DFT results

compound	space group	functional	density of states within about 0.2 eV of the Fermi level [states/eV per atom]	mean Fermi velocity [10⁵ m/s]
CsCl-type RhIn	Pm-3m	SG4	0.608	3.773